Simulation summary

ScPt5Si [P4/mmm]; PBEsol; E_f -0.97 eV per atom
Ba2CaB2N4 [C2/m]; r2SCAN+rVV10; E_f -1.33 eV per atom